Tersoff (force field) gives Ge7Si3 (R3m) (+2.4% biaxial strain in the (11-20) plane, other dimensions held) a lowest optical phonon frequency at Γ (imaginary shown as negative) of 65.11 cm⁻¹. PET-OMAD-S (machine-learned potential) gives ordered Hg₀.₃₇₅Zn₀.₆₂₅S₀.₆₂₅Se₀.₃₇₅ (P3m1) (+2.4% isotropic strain within the (0001) plane) a lowest optical phonon frequency at Γ (imaginary shown as negative) of 16.54 cm⁻¹. DFT-PBEsol gives sodium hydrogen selenide (R3̄m) a lowest optical phonon frequency at Γ (imaginary shown as negative) of 73.71 cm⁻¹. PET-MAD-S 1.6 (machine-learned potential) predicts that Zn₃Cd₃SeTe₅ (P3m1) (P = 2 GPa) has a lowest optical phonon frequency at Γ (imaginary shown as negative) of 18.97 cm⁻¹. DFT-HSE06 predicts that MgSe₂ (Pnnm) (in the MgTe₂ lattice) has a lowest optical phonon frequency at Γ (imaginary shown as negative) of -33.36 cm⁻¹. DFT-PBEsol gives L12 Ni₃Mn (-2% uniaxial strain parallel to [001]) a lowest optical phonon frequency at Γ (imaginary shown as negative) of 214.8 cm⁻¹. DFT-HSE06 predicts that Ni₇Ru (Fm3̄m) has a lowest optical phonon frequency at Γ (imaginary shown as negative) of 137.0 cm⁻¹. SevenNet-0 (machine-learned potential) predicts that Zn₄Au₂Pt₃Rh₃ (I4/mmm) has a lowest optical phonon frequency at Γ (imaginary shown as negative) of 60.70 cm⁻¹. MACE-MPA-0 (machine-learned potential) gives Cd₂Mg₂NaP₃ (R3̄m) a lowest optical phonon frequency at Γ (imaginary shown as negative) of 48.19 cm⁻¹. DFT-PBEsol gives Cd5S2Se3 (I-4m2) a lowest optical phonon frequency at Γ (imaginary shown as negative) of 34.66 cm⁻¹, an average lattice thermal conductivity at 300 K of 7.680 W/mK, an in-plane (⊥ c) lattice thermal conductivity at 300 K of 8.209 W/mK and a mean phonon thermal conductivity κph at 300 K, excluding phonon-isotope scattering of 7.895 W/mK. DFT-r2SCAN gives L12 Mn₃Ge (Pm3̄m) (-1% isotropic strain within the (001) plane) a lowest optical phonon frequency at Γ (imaginary shown as negative) of 181.7 cm⁻¹. DFT-PBEsol gives GaAuPd₄P (P4/mmm) a lowest optical phonon frequency at Γ (imaginary shown as negative) of 79.16 cm⁻¹. DFT-PBEsol gives ordered In₀.₅Ga₀.₂₅Al₀.₂₅P (P3m1) (P = 6 GPa) a lowest optical phonon frequency at Γ (imaginary shown as negative) of 35.95 cm⁻¹. DFT-PBEsol gives GeSi₂ (I4₁/amd) (P = 1 GPa) a lowest optical phonon frequency at Γ (imaginary shown as negative) of 93.51 cm⁻¹, an average lattice thermal conductivity at 300 K of 58.15 W/mK, an in-plane (⊥ c) lattice thermal conductivity at 300 K of 64.57 W/mK and a mean phonon thermal conductivity κph at 300 K, excluding phonon-isotope scattering of 66.21 W/mK. rVV10 predicts that ordered GeS₀.₅Se₁.₅ (Pm) has a lowest optical phonon frequency at Γ (imaginary shown as negative) of 67.91 cm⁻¹. DFT-PBEsol predicts that RhNiMo₂ (Cmmm) has a lowest optical phonon frequency at Γ (imaginary shown as negative) of 90.16 cm⁻¹, a λe-ph of 0.542 and an electron MFP at 300 K of 5.840 nm. PET-OMat-S (machine-learned potential) predicts that ordered Mg₀.₄Hg₀.₂Zn₀.₄S (R3m) has a lowest optical phonon frequency at Γ (imaginary shown as negative) of 27.78 cm⁻¹. DFT-r2SCAN predicts that Bi₃AuNi (P2₁/m) has a lowest optical phonon frequency at Γ (imaginary shown as negative) of 25.88 cm⁻¹. DFT-PBEsol gives Ga₃YN₄ (I4̄2m) (in the InGa₃N₄ lattice) a lowest optical phonon frequency at Γ (imaginary shown as negative) of 165.3 cm⁻¹, a direction-averaged optical dielectric constant of 6.530, a long-wavelength refractive index n∞ averaged over polarisation directions of 2.555 and a double refraction (ne − no) of 0.011. DFT-PBEsol predicts that ordered W₀.₅Mo₀.₅Ru (Cmmm) has a lowest optical phonon frequency at Γ (imaginary shown as negative) of 71.84 cm⁻¹, a λe-ph of 0.907 and an electron MFP at 300 K of 4.291 nm. rVV10 gives SiH3Cl (Pmn21) a lowest optical phonon frequency at Γ (imaginary shown as negative) of 67.27 cm⁻¹. PET-OMat-S (machine-learned potential) predicts that Al₅N₂Sb₃ (Imm2) has a lowest optical phonon frequency at Γ (imaginary shown as negative) of 61.53 cm⁻¹. MEAM (force field) gives D022 VNi3 (I4/mmm) a lowest optical phonon frequency at Γ (imaginary shown as negative) of 128.6 cm⁻¹. PET-OMat-S (machine-learned potential) gives CdLa₂O₂ (I4/mmm) a lowest optical phonon frequency at Γ (imaginary shown as negative) of 69.54 cm⁻¹.